First-principles data

According to PBEsol (partly with r2SCAN force constants) + T-matrix and Boltzmann transport, palladium at the silicon position in 4H-carborundum (P63mc) (hexagonal Si position in the 4H lattice, charge q = -1, 3 unpaired e⁻, free-carrier scattering omitted, defects at 1E20/cm3) (remark: the same calculation in r2SCAN missed its lab check on dopants that give free carriers; leaves out scattering by the defect's spin or reorientation; from a small supercell, whose images affect the defect strongly) has a mean rate of pure mass-difference scattering of phonons by defects at 2 THz of 0.82 ns⁻¹, a mean rate of pure mass-difference scattering of phonons by defects at 3 THz of 6.3 ns⁻¹, a mean rate of pure mass-difference scattering of phonons by defects at 4 THz of 42 ns⁻¹, a mean rate of pure mass-difference scattering of phonons by defects at 6 THz of 290 ns⁻¹, a mean rate of pure mass-difference scattering of phonons by defects at 8 THz of 74 ns⁻¹ and a mean rate of pure mass-difference scattering of phonons by defects at 12 THz of 60 ns⁻¹.